DFT results

IrSeBr (Pnma)
functional: r2SCAN+rVV10
density: 9.22 g/cm³
energy above competing phases: 123 meV/atom
cohesive energy: 4.18 eV/atom

AgTaSi2Se6 (P-31c)
functional: r2SCAN+rVV10
magnetic moment: 0.0 μB per atom

copper zinc arsenide (CuZnAs) (P4/nmm, #129)
functional: GGA-PBE
magnetic moment: 0.0 μB per atom

KPd3O5 (Cm)
functional: HSE06+D3
theoretical band gap: 1.6 eV

CeTh7 (Fm-3m)
functional: r²SCAN
largest atomic moment: 0.68 μB
magnetisation: 0.03 T
size of the spin polarisation at Fermi level: 13 %
lead of parallel spins over the best other order: 0.0 meV per magnetic atom

calcium titanium rhenium oxide (Ca2TiReO6) (P21/c, #14)
functional: HSE
theoretical band gap: 1.4 eV

Ra4BaS5 (P63/mmc)
functional: r2SCAN+rVV10
volume: 35 Å³ per atom

cobalt tungsten chloride (CoWCl5) (Cmme, #67)
functional: r2SCAN+U
density: 3.47 g/cm³
energy above competing phases: 55 meV/atom

manganese cobalt phosphide (MnCoP) (P4/nmm, #129)
functional: r²SCAN
density: 6.63 g/cm³
energy above competing phases: 40 meV/atom
cohesive energy: 4.38 eV/atom
states at Fermi level: 0.54 per eV per atom

Ba5Sn3 intermetallic (I4/mcm, #140), spin polarisation off
functional: r²SCAN
density: 4.90 g/cm³
cohesive energy: 3.27 eV/atom
states at Fermi level: 0.21 per eV per atom

LiThNSe (P4/nmm, #129)
functional: r2SCANh
volume: 19 Å³ per atom

LiRhSn4 intermetallic (I4/mcm, #140)
functional: GGA-PBE
density: 7.52 g/cm³
energy above competing phases: -36 meV/atom
cohesive energy: 3.69 eV/atom
states at Fermi level: 0.27 per eV per atom